Calculated properties

| crystal | symmetry | theory | result |
|---|---|---|---|
| trigonal lithium silver platinum chloride (LiAgPtCl<sub>6</sub>) | P-31c | DFT-r2SCAN | closest Pt–Cl contact distance 2.34 angstrom; closest Li–Cl contact distance 2.53 angstrom; closest Ag–Cl contact distance 2.72 angstrom |
| hexagonal Sc-Pd-Sn compound ScPdSn | P-62m | DFT-r2SCAN | closest Pd–Sn contact distance 2.69 angstrom; closest Sc–Sn contact distance 2.96 angstrom |
| orthorhombic Sr<sub>2</sub>GaTeSe<sub>5</sub> | Cmc2<sub>1</sub> | r2SCAN+rVV10 | closest Ga–Se contact distance 2.38 angstrom; closest Te–Se contact distance 2.61 angstrom; closest Sr–Se contact distance 3.12 angstrom |
| monoclinic Ca<sub>6</sub>PN<sub>2</sub>I<sub>3</sub> | C2/m | r2SCAN+rVV10 | closest Ca–N contact distance 2.51 angstrom; closest Ca–P contact distance 2.79 angstrom; closest Ca–I contact distance 3.16 angstrom |
| hexagonal magnesium rhodium palladium silicide (Mg<sub>4</sub>RhPdSi<sub>2</sub>) | P-6m2 | DFT-r2SCAN | closest Pd–Si contact distance 2.44 angstrom; closest Rh–Si contact distance 2.44 angstrom; first-neighbor distance r(Mg–Mg) 2.80 angstrom; closest Mg–Si contact distance 2.81 angstrom |
| monoclinic Rb<sub>2</sub>Hg<sub>2</sub>TeO<sub>6</sub> | C2/m | DFT-r2SCAN | closest Te–O contact distance 1.95 angstrom; closest Hg–O contact distance 2.32 angstrom; closest Rb–O contact distance 2.86 angstrom |
| Rb3(O2)2F | Immm | DFT-r2SCAN | first-neighbor distance r(O–O) 1.33 angstrom; closest Rb–O contact distance 2.73 angstrom; closest Rb–F contact distance 2.87 angstrom |
| tetragonal Ti-Nb-Rh-Au compound TiNbRhAu | P4mm | DFT-r2SCAN | closest Ti–Rh contact distance 2.67 angstrom; closest Nb–Rh contact distance 2.79 angstrom; first-neighbor distance r(Au–Au) 2.86 angstrom |
| RbLiCo2Br8 | P-1 | r2SCAN+U+rVV10 | closest Co–Br contact distance 2.32 angstrom; closest Li–Br contact distance 2.71 angstrom; closest Rb–Br contact distance 3.67 angstrom |
| orthorhombic potassium tin bromide (KSnBr<sub>3</sub>) | Cmcm | r2SCAN+rVV10 | closest Sn–Br contact distance 2.93 angstrom; closest K–Br contact distance 3.25 angstrom |
| monoclinic sodium strontium thorium sulfide (Na<sub>2</sub>SrThS<sub>4</sub>) | P2/m | r2SCAN+rVV10 | closest Th–S contact distance 2.75 angstrom; closest Na–S contact distance 2.87 angstrom; closest Sr–S contact distance 2.94 angstrom |
| monoclinic rubidium cobalt sulfide (RbCo<sub>5</sub>S<sub>8</sub>) | C2/m | DFT-r2SCAN | closest Co–S contact distance 2.19 angstrom; closest Rb–S contact distance 3.25 angstrom |
| trigonal zinc manganese telluride (Zn<sub>2</sub>MnTe<sub>3</sub>) | P3m1 | r2SCAN+rVV10 | closest Zn–Te contact distance 2.63 angstrom; closest Mn–Te contact distance 2.69 angstrom |
| rhombohedral lanthanum americium nitride (LaAmN<sub>2</sub>) | R-3m | DFT-r2SCAN | closest Am–N contact distance 2.51 angstrom; closest La–N contact distance 2.63 angstrom |
| tetragonal Ta-Nb-Sn compound TaNbSn<sub>4</sub> | I4/mcm | DFT-r2SCAN | closest Ta–Nb contact distance 2.85 angstrom; closest Nb–Sn contact distance 2.95 angstrom |
| trigonal RbMo(SO4)2 | P-3, trigonal | r2SCAN+U | closest S–O contact distance 1.45 angstrom; closest Mo–O contact distance 2.12 angstrom; closest Rb–O contact distance 3.01 angstrom |
| trigonal Ba<sub>3</sub>MnGe<sub>2</sub>O<sub>8</sub> | P-3m1 | r2SCAN+U | closest Ge–O contact distance 1.72 angstrom; closest Mn–O contact distance 2.19 angstrom; closest Ba–O contact distance 2.46 angstrom |
| hexagonal yttrium gold germanide (YAuGe) | P-62m | DFT-r2SCAN | closest Au–Ge contact distance 2.66 angstrom; closest Y–Ge contact distance 2.92 angstrom |
| orthorhombic Mg-Rh-Pt compound Mg<sub>5</sub>Rh<sub>2</sub>Pt | Pbam | DFT-r2SCAN | closest Mg–Pt contact distance 2.61 angstrom; closest Mg–Rh contact distance 2.71 angstrom |
| tetragonal YAgPo<sub>2</sub> | P-42<sub>1</sub>m | r2SCAN+rVV10 | closest Ag–Po contact distance 2.97 angstrom; closest Y–Po contact distance 3.08 angstrom |
| tetragonal CeGeO | I4/mmm | DFT-r2SCAN | closest Ce–O contact distance 2.34 angstrom; first-neighbor distance r(Ge–Ge) 2.82 angstrom |
| monoclinic iron cobalt phosphide (FeCoP<sub>4</sub>) | P2/m | DFT-r2SCAN | closest Fe–P contact distance 2.22 angstrom; first-neighbor distance r(P–P) 2.22 angstrom; closest Co–P contact distance 2.26 angstrom |
| monoclinic YbPuSi<sub>2</sub>O<sub>7</sub> | C2 | r2SCAN+U | closest Si–O contact distance 1.62 angstrom; closest Yb–O contact distance 2.24 angstrom; closest Pu–O contact distance 2.29 angstrom |
| tetragonal Li-Cd-Al compound Li<sub>4</sub>CdAl<sub>3</sub> | P-4m2 | DFT-r2SCAN | first-neighbor distance r(Al–Al) 2.75 angstrom; closest Li–Al contact distance 2.75 angstrom; closest Li–Cd contact distance 2.77 angstrom; first-neighbor distance r(Li–Li) 2.77 angstrom |